Computed values

1. amorphous HfO2 between TiN(001) electrodes, Ti on Hf's site (2.1 Å into the amorphous HfO2 from the electrode's outer plane; nearest its centre are Ti at 0.0 Å, O at 1.9 Å and N at 2.0 Å) in a stack: PBEsol on r2SCAN geometries (remark: atoms' shifts narrowly missed their lab check; one small model of the interface; the stack has a lower, rebuilt form) initial-state shift in the 1s binding energy of one oxygen atom caused by the defect centered 3.7 Å away -0.02 eV
2. amorphous Al2O3 on an amorphous In3GaZn2O8 substrate, O vacancy with added N (charge -1; 0.1 Å into the amorphous In3GaZn2O8 from the interface; nearest its centre are N at 0.0 Å, Al at 1.8 Å and Ga at 1.9 Å) in a stack: PBEsol on HSE06 geometries (remark: atoms' shifts narrowly missed their lab check; one small model of the interface) initial-state contribution to the defect-induced O 1s binding-energy shift ΔE_B, averaged over 2 atoms at a distance of 3.3 Å from the defect center -0.15 eV, initial-state shift in the 1s binding energy of one oxygen atom caused by the defect centered 3.7 Å away -0.19 eV, initial-state shift in the 1s binding energy of one oxygen atom caused by the defect centered 4.0 Å away 0.02 eV
3. model 2 of an amorphous SiO2 film on amorphous InGaZnO4, O vacancy with added H (charge +1; 0.1 Å into the amorphous SiO2 from the interface; nearest its centre are H at 0.0 Å, Si at 1.5 Å and O at 2.4 Å) in a stack: PBEsol on HSE06 geometries (remark: atoms' shifts narrowly missed their lab check; one small model of the interface; includes a wider rearrangement of the stack) initial-state shift in the 1s binding energy of one oxygen atom caused by the defect centered 3.5 Å away 0.26 eV, initial-state shift in the 2p binding energy of one zinc atom caused by the defect centered 3.5 Å away 0.67 eV, initial-state shift in the 3d binding energy of one indium atom caused by the defect centered 3.8 Å away 0.26 eV, initial-state shift in the 1s binding energy of one oxygen atom caused by the defect centered 3.8 Å away 0.21 eV